Computed values

- SrAl2SiS6 in C2/c: r2SCAN+rVV10 mean Bader basin volume (Sr) 20.2 Å³, mean Bader basin volume (Al) 5.2 Å³, mean Bader basin volume (Si) 6.0 Å³, mean Bader basin volume (S) 34.7 Å³
- LaAg2In2 in No. 139: r2SCAN mean Bader basin volume (La) 25.8 Å³, mean Bader basin volume (Ag) 23.8 Å³, mean Bader basin volume (In) 25.1 Å³
- RbBeP in No. 62: r2SCAN+rVV10 mean Bader basin volume (Rb) 27.9 Å³, mean Bader basin volume (Be) 2.7 Å³, mean Bader basin volume (P) 42.0 Å³
- Fr3IrF6 in No. 12: r2SCAN mean Bader basin volume (Fr) 39.5 Å³, mean Bader basin volume (Ir) 14.0 Å³, mean Bader basin volume (F) 15.9 Å³
- ScMn6Sn4Ge2 in No. 38: r2SCAN mean Bader basin volume (Sc) 12.7 Å³, mean Bader basin volume (Mn) 13.4 Å³, mean Bader basin volume (Sn) 24.7 Å³, mean Bader basin volume (Ge) 19.1 Å³
- Ca4GaSnN2 in No. 38: r2SCAN mean Bader basin volume (Ca) 14.2 Å³, mean Bader basin volume (Ga) 31.5 Å³, mean Bader basin volume (Sn) 38.9 Å³, mean Bader basin volume (N) 20.1 Å³
- Y6MgRu5 in No. 71: r2SCAN mean Bader basin volume (Y) 15.3 Å³, mean Bader basin volume (Mg) 10.0 Å³, mean Bader basin volume (Ru) 28.7 Å³
- Mn5Rh in No. 38: r2SCAN mean Bader basin volume (Mn) 13.2 Å³, mean Bader basin volume (Rh) 19.4 Å³
- BaMg4 in No. 139: r2SCAN mean Bader basin volume (Ba) 31.8 Å³, mean Bader basin volume (Mg) 29.6 Å³
- C28H30N4NiO8 in P-1: r2SCAN+rVV10 mean Bader basin volume (N) 14.9 Å³, mean Bader basin volume (H) 5.3 Å³, mean Bader basin volume (Ni) 8.8 Å³, mean Bader basin volume (C) 9.9 Å³, mean Bader basin volume (O) 16.3 Å³
- quadruple perovskite SmCu3Mn4O12 in No. 204: r2SCAN+U mean Bader basin volume (Sm) 13.3 Å³, mean Bader basin volume (Cu) 9.4 Å³, mean Bader basin volume (Mn) 6.8 Å³, mean Bader basin volume (O) 10.4 Å³
- Sr2Zn4InSi3 in No. 115: r2SCAN mean Bader basin volume (Sr) 18.6 Å³, mean Bader basin volume (Zn) 17.1 Å³, mean Bader basin volume (In) 23.6 Å³, mean Bader basin volume (Si) 23.9 Å³
- MgNi6As3P in No. 187: r2SCAN mean Bader basin volume (Mg) 5.8 Å³, mean Bader basin volume (Ni) 11.2 Å³, mean Bader basin volume (As) 18.3 Å³, mean Bader basin volume (P) 13.6 Å³
- MnCoP in No. 62: r2SCAN mean Bader basin volume (Mn) 9.8 Å³, mean Bader basin volume (Co) 10.2 Å³, mean Bader basin volume (P) 13.9 Å³
- CeCo9Ga4 in I4/mcm: r2SCAN mean Bader basin volume (Ce) 20.0 Å³, mean Bader basin volume (Co) 12.5 Å³, mean Bader basin volume (Ga) 13.7 Å³
- C20H18CoN6O10 in No. 2: r2SCAN+rVV10 mean Bader basin volume (Co) 9.4 Å³, mean Bader basin volume (C) 8.7 Å³, mean Bader basin volume (O) 16.6 Å³, mean Bader basin volume (N) 13.7 Å³, mean Bader basin volume (H) 4.2 Å³
- ordered GeSe0.2S0.8 in No. 12: r2SCAN mean Bader basin volume (Ge) 16.8 Å³, mean Bader basin volume (Se) 25.5 Å³, mean Bader basin volume (S) 23.2 Å³
- CuBr2·4H2O in No. 14: r2SCAN+U+rVV10 mean Bader basin volume (Cu) 11.5 Å³, mean Bader basin volume (O) 16.8 Å³, mean Bader basin volume (H) 1.8 Å³, mean Bader basin volume (Br) 35.9 Å³
- Au4GaAl in P21/c: r2SCAN mean Bader basin volume (Au) 21.3 Å³, mean Bader basin volume (Ga) 13.0 Å³, mean Bader basin volume (Al) 7.0 Å³
- Cs2NiCl6 in No. 225: r2SCAN+U+rVV10 mean Bader basin volume (Cs) 34.2 Å³, mean Bader basin volume (Ni) 8.4 Å³, mean Bader basin volume (Cl) 28.9 Å³
- LaPt2GeSb in No. 11: r2SCAN mean Bader basin volume (La) 21.9 Å³, mean Bader basin volume (Pt) 23.1 Å³, mean Bader basin volume (Ge) 16.1 Å³, mean Bader basin volume (Sb) 21.4 Å³
- Cr2Rh3Pt3 in No. 47: r2SCAN mean Bader basin volume (Cr) 9.5 Å³, mean Bader basin volume (Rh) 14.6 Å³, mean Bader basin volume (Pt) 16.9 Å³
- VN in No. 109: r2SCAN mean Bader basin volume (V) 7.8 Å³, mean Bader basin volume (N) 9.1 Å³
- ZrMn4B2 in No. 65: r2SCAN mean Bader basin volume (Zr) 12.5 Å³, mean Bader basin volume (Mn) 11.7 Å³, mean Bader basin volume (B) 11.1 Å³
- MgRh2P in No. 63: r2SCAN mean Bader basin volume (Mg) 5.4 Å³, mean Bader basin volume (Rh) 18.9 Å³, mean Bader basin volume (P) 13.6 Å³
- Mg3Pd2Zn in P4/mmm: r2SCAN mean Bader basin volume (Mg) 5.8 Å³, mean Bader basin volume (Pd) 27.1 Å³, mean Bader basin volume (Zn) 25.8 Å³
- LiYbP4O12 in No. 15: r2SCAN mean Bader basin volume (Li) 3.1 Å³, mean Bader basin volume (Yb) 12.1 Å³, mean Bader basin volume (P) 2.8 Å³, mean Bader basin volume (O) 15.8 Å³
- Ba4LaNb3O12 in No. 42: r2SCAN mean Bader basin volume (Ba) 23.1 Å³, mean Bader basin volume (La) 16.6 Å³, mean Bader basin volume (Nb) 9.9 Å³, mean Bader basin volume (O) 13.8 Å³
- Hf2Rh3In2 in No. 166: r2SCAN mean Bader basin volume (Hf) 13.6 Å³, mean Bader basin volume (Rh) 20.6 Å³, mean Bader basin volume (In) 20.3 Å³
- La3YSe4 in No. 65: r2SCAN+rVV10 mean Bader basin volume (La) 23.4 Å³, mean Bader basin volume (Y) 16.5 Å³, mean Bader basin volume (Se) 32.3 Å³
- C5H7N3O2S in P21/c: r2SCAN+rVV10 mean Bader basin volume (C) 7.4 Å³, mean Bader basin volume (H) 4.7 Å³, mean Bader basin volume (O) 17.6 Å³, mean Bader basin volume (N) 13.1 Å³, mean Bader basin volume (S) 28.8 Å³
- La3Pd2Cu in No. 11: r2SCAN mean Bader basin volume (La) 24.6 Å³, mean Bader basin volume (Pd) 27.9 Å³, mean Bader basin volume (Cu) 23.2 Å³